Simulation summary

Compound  Case  Method  Remark  Result
hydrogen interstitial close to the amorphous Al2O3/amorphous InGa3Zn2O8 interface  within amorphous InGa3Zn2O8, 1.4 Å off interface 2, attached to 1 O in charge state q = +1, to 2 Ga in charge state q = -1  HSE06  one site in one model; a metastable level; the glass itself may hold the carrier; this method missed its lab check; includes rebonding  vertical transition level relative to the a-InGa3Zn2O8 valence band maximum, q = -1 → 0 0.23 eV; lattice relaxation energy following the vertical -1 → 0 transition 1.72 eV; total mass-weighted displacement, 0/-1 15.4 amu^½ Å
vacant O site near the boundary between non-crystalline HfO2 and non-crystalline InGa3Zn2O8  3-coordinated site (all Hf) in amorphous HfO2, 1.0 Å away from interface 1  HSE06  one site in one model; one charge is only metastable; this method missed its lab check; includes rebonding  vertical transition level relative to the a-InGa3Zn2O8 valence band maximum, q = 0 → +1 2.80 eV; lattice relaxation energy following the vertical 0 → +1 transition 1.14 eV; total mass-weighted displacement, +1/0 11.9 amu^½ Å